Calculated properties

r²SCAN gives SrMg2InSi (I4mm) a quadrupole coupling size (Mg) of 3.18 MHz, a highest NQR line (Mg) of 0.843 MHz, a field gradient Vzz (In) of -1.96 ×10²¹ V/m², a field gradient's asymmetry (In) of 0.00, a quadrupole coupling size (In) of 36.5 MHz and a highest NQR line (In) of 6.08 MHz.

r2SCAN+rVV10 gives La2MgSb4 (P-4m2) a mean Bader charge (La) of 1.53 e, a mean Bader charge (Mg) of 1.51 e and a mean Bader charge (Sb) of -1.15 e.